[RPA@r2SCAN] ZnCu3O4 (space group Pm-3m, no. 221) (remark: doubtful: it includes the strain energy of another functional's geometry): E_mix (ref. ZnO and CuO, both Fm-3m) = 11.76 meV per atom